Within r²SCAN, L12 CrPt<sub>3</sub> is found to have a ρ<sub>calc</sub> of 17.85 g/cm3, a formation energy ΔE<sub>cp</sub> relative to the most competing phases of -9 meV/atom, a cohesive energy of 5.47 eV atom⁻¹ and a density of states at the Fermi level of 1.25 per eV per atom.

monoclinic Sc<sub>6</sub>Bi<sub>5</sub>Te (space group C2/m) was studied in r²SCAN, where its ρ<sub>calc</sub> equals 7.43 g/cm3, its formation energy ΔE<sub>cp</sub> relative to the most competing phases equals 9 meV/atom, its cohesive energy equals 4.08 eV atom⁻¹ and its density of states at the Fermi level equals 0.26 per eV per atom.

Within r²SCAN, BaMn2O3 (space group Immm) is found to have a ρ<sub>calc</sub> of 5.85 g/cm3, a formation energy ΔE<sub>cp</sub> relative to the most competing phases of 15 meV/atom and a cohesive energy of 5.07 eV atom⁻¹.

Within r²SCAN, TaVAl (space group Imma) is found to have a ρ<sub>calc</sub> of 9.29 g/cm3, a formation energy ΔE<sub>cp</sub> relative to the most competing phases of 43 meV/atom, a cohesive energy of 5.66 eV atom⁻¹ and a density of states at the Fermi level of 0.65 per eV per atom.

orthorhombic SrPd (space group Cmcm) was studied in r²SCAN, where its ρ<sub>calc</sub> equals 5.94 g/cm3, its formation energy ΔE<sub>cp</sub> relative to the most competing phases equals -13 meV/atom, its cohesive energy equals 3.55 eV atom⁻¹ and its density of states at the Fermi level equals 0.24 per eV per atom.

Within r2SCAN+U, HfV2O6 (space group C2/m) is found to have a ρ<sub>calc</sub> of 5.10 g/cm3 and a formation energy ΔE<sub>cp</sub> relative to the most competing phases of 57 meV/atom.

Within r²SCAN, Co2CuGe2 (space group P-6m2) is found to have a ρ<sub>calc</sub> of 8.21 g/cm3, a formation energy ΔE<sub>cp</sub> relative to the most competing phases of 207 meV/atom, a cohesive energy of 4.08 eV atom⁻¹ and a density of states at the Fermi level of 0.34 per eV per atom.

rhombohedral Cs<sub>2</sub>Ca<sub>2</sub>TeO<sub>6</sub> (space group R-3) was studied in r²SCAN, where its ρ<sub>calc</sub> equals 4.57 g/cm3, its formation energy ΔE<sub>cp</sub> relative to the most competing phases equals 17 meV/atom and its cohesive energy equals 4.42 eV atom⁻¹.

Li4B2O5 (space group Pca21) was studied in r2SCAN+rVV10, where its ρ<sub>calc</sub> equals 1.85 g/cm3, its formation energy ΔE<sub>cp</sub> relative to the most competing phases equals 110 meV/atom and its cohesive energy equals 5.42 eV atom⁻¹.

Within r²SCAN, cubic Co<sub>3</sub>Al (space group Fm-3m) is found to have a ρ<sub>calc</sub> of 7.48 g/cm3, a formation energy ΔE<sub>cp</sub> relative to the most competing phases of 43 meV/atom, a cohesive energy of 4.67 eV atom⁻¹ and a density of states at the Fermi level of 0.71 per eV per atom.

hexagonal La<sub>3</sub>NiAlS<sub>7</sub> (space group P6<sub>3</sub>) was studied in r²SCAN, where its ρ<sub>calc</sub> equals 4.43 g/cm3, its formation energy ΔE<sub>cp</sub> relative to the most competing phases equals -16 meV/atom and its cohesive energy equals 5.35 eV atom⁻¹.

Within r2SCAN+U, C2/c FeSiO<sub>3</sub> clinopyroxene is found to have a ρ<sub>calc</sub> of 3.93 g/cm3 and a formation energy ΔE<sub>cp</sub> relative to the most competing phases of 3 meV/atom. As measured, FeSiO3 (ferrosilite, orthorhombic, Pbca) has a density of 3.96 g/cm³.

Within r2SCAN+U, Mg30NbVO32 (space group P4/mmm) is found to have a ρ<sub>calc</sub> of 3.80 g/cm3 and a formation energy ΔE<sub>cp</sub> relative to the most competing phases of 50 meV/atom.

LiCrGe2O6 (space group C2/c) was studied in r2SCAN+U, where its ρ<sub>calc</sub> equals 4.47 g/cm3 and its formation energy ΔE<sub>cp</sub> relative to the most competing phases equals 43 meV/atom.

cubic HgCd<sub>7</sub>Te<sub>8</sub> (space group F-43m) was studied in r2SCAN+rVV10, where its ρ<sub>calc</sub> equals 6.02 g/cm3, its formation energy ΔE<sub>cp</sub> relative to the most competing phases equals 2 meV/atom and its cohesive energy equals 2.35 eV atom⁻¹.

Within r²SCAN, triclinic CsCa(N<sub>3</sub>)<sub>3</sub>·H<sub>2</sub>O (space group P-1) is found to have a ρ<sub>calc</sub> of 2.49 g/cm3, a formation energy ΔE<sub>cp</sub> relative to the most competing phases of 206 meV/atom and a cohesive energy of 4.20 eV atom⁻¹.

Within r²SCAN, rhombohedral ThNbC<sub>2</sub> (space group R-3m) is found to have a ρ<sub>calc</sub> of 9.95 g/cm3, a formation energy ΔE<sub>cp</sub> relative to the most competing phases of 119 meV/atom, a cohesive energy of 7.32 eV atom⁻¹ and a density of states at the Fermi level of 0.36 per eV per atom.

Within r²SCAN, cubic V<sub>3</sub>Co<sub>3</sub>Ga<sub>2</sub> (space group Pn-3m) is found to have a ρ<sub>calc</sub> of 8.08 g/cm3, a formation energy ΔE<sub>cp</sub> relative to the most competing phases of 51 meV/atom, a cohesive energy of 4.49 eV atom⁻¹ and a density of states at the Fermi level of 0.52 per eV per atom.

hexagonal Ti<sub>3</sub>GeN<sub>2</sub> (space group P6<sub>3</sub>/mmc) was studied in r²SCAN, where its ρ<sub>calc</sub> equals 5.83 g/cm3, its formation energy ΔE<sub>cp</sub> relative to the most competing phases equals 22 meV/atom, its cohesive energy equals 6.09 eV atom⁻¹ and its density of states at the Fermi level equals 0.42 per eV per atom.

UMg3Ni8 (space group R3m) was studied in r²SCAN, where its ρ<sub>calc</sub> equals 8.12 g/cm3, its formation energy ΔE<sub>cp</sub> relative to the most competing phases equals -6 meV/atom, its cohesive energy equals 4.19 eV atom⁻¹ and its density of states at the Fermi level equals 0.70 per eV per atom.

Within r2SCAN+rVV10, Sb3AsS6 (space group Pmc21) is found to have a ρ<sub>calc</sub> of 4.38 g/cm3, a formation energy ΔE<sub>cp</sub> relative to the most competing phases of 20 meV/atom and a cohesive energy of 3.25 eV atom⁻¹.

monoclinic BaW<sub>2</sub>O<sub>6</sub> (space group C2/m) was studied in r²SCAN, where its ρ<sub>calc</sub> equals 7.32 g/cm3, its formation energy ΔE<sub>cp</sub> relative to the most competing phases equals 67 meV/atom and its cohesive energy equals 6.44 eV atom⁻¹.

Within r²SCAN, trigonal Mg<sub>2</sub>SiO<sub>4</sub> (space group P-3m1) is found to have a ρ<sub>calc</sub> of 3.20 g/cm3, a formation energy ΔE<sub>cp</sub> relative to the most competing phases of 66 meV/atom and a cohesive energy of 5.79 eV atom⁻¹. Experimentally, Mg2SiO4 (olivine, Pnma) has a density of 3.217 g/cm³.

Within r²SCAN, trigonal Fe<sub>2</sub>Co<sub>3</sub>Ge (space group P-3m1) is found to have a ρ<sub>calc</sub> of 8.64 g/cm3, a formation energy ΔE<sub>cp</sub> relative to the most competing phases of 2 meV/atom, a cohesive energy of 4.77 eV atom⁻¹ and a density of states at the Fermi level of 0.21 per eV per atom.